Computed values

crystal & symmetry & case & functional & remark & result \\
\hline
trigonal RbCdGaBr$_6$ & P312, trigonal & at the lattice parameters of RbCdInBr$_6$ & r2SCAN meta-GGA & without LO-TO splitting & top optical phonon 189 cm-1 \\
hexagonal La$_2$O$_3$ & P-3m1, trigonal & applied [1-100]–[0001] shear of +5.4% & r2SCAN meta-GGA & - & mean distance to the nearest neighbour 2.427 Å; shortest distance from La to its first shell of neighbours 2.364 Å; longest distance from La to its first shell of neighbours 2.827 Å \\
tetragonal V$_7$Pt & I4/mmm, tetragonal & - & HSE06 hybrid DFT & - & lowest optical phonon at the zone centre (negative if imaginary) 123.6 cm⁻¹ \\
monoclinic ordered WSe$_{0.25}$Te$_{1.75}$ & Cm, monoclinic & - & r²SCAN+rVV10 & - & volume 25 Å³/atom \\
orthorhombic Al$_2$B$_4$N$_3$P$_3$ & C222, orthorhombic & +3% uniaxial strain parallel to [100] & DFT (PBEsol) & - & energy relative to the unstrained cell 9.718 meV/atom; uniaxial stress, positive in tension 10.50 GPa \\
tetragonal CuGa$_3$P$_2$Te$_2$ & P-4m2, tetragonal & - & HSE06 hybrid DFT & - & calculated band gap 1.2 eV \\
rhombohedral Cd$_3$Be$_2$S$_4$Te & R3m, rhombohedral & - & HISS+SOC & - & calculated band gap 2.0 eV \\
rhombohedral Ga$_4$BAs$_4$Sb & R3m, rhombohedral & - & SevenNet-0 (machine-learned potential) & without LO-TO splitting & top optical phonon 520 cm-1 \\
In2Al2PAs3 & P-4m2 & +2% biaxial strain in the (110) plane, other dimensions held & HLE17 & - & calculated band gap 0.9 eV \\
monoclinic MgPb$_4$Te$_3$SSe & Cm, monoclinic & - & LC-ωPBE+SOC & - & calculated band gap 4.2 eV \\
hcp Mg & P63/mmc & -3.6% uniaxial strain along [11-20], other dimensions held & CHGNet 0.3.0 (machine-learned potential) & - & energy relative to the unstrained cell 4.566 meV/atom; uniaxial stress, positive in tension -1.811 GPa \\
monoclinic NaTl$_2$TaO$_4$ & Cm, monoclinic & - & TPSSh & - & calculated band gap 3.6 eV \\
MgTiRuIr & F-43m & +2% biaxial strain in the (111) plane & PBEsol+DMFT & - & largest lasting moment of a d shell in the paramagnet 0.080 μB; largest instantaneous moment of a d shell 1.545 μB; mass enhancement of the quasiparticles 1.101 \\
tetragonal Pt$_2$AuCu & P4/mmm, tetragonal & - & DFT-LDA & doubtful: it includes the strain energy of another functional's geometry & energy of formation 0.0 eV/atom \\
Ba2OBrI & C2/m & - & SevenNet-l3i5 (machine-learned potential) & - & shear modulus (Hill average) 4.98 GPa; Young's modulus (Hill average) 13.56 GPa; Poisson's ratio (Hill average) 0.362; longitudinal speed of sound in a polycrystal 2.380 km/s; transverse speed of sound in a polycrystal 1.106 km/s; elastic Debye temperature 107.9 K \\
tetragonal Nb$_3$Pd$_2$ & I4/mmm, tetragonal & (001)-plane biaxial strain: +1.5% & DFT (PBEsol) & without LO-TO splitting & top optical phonon 237 cm-1 \\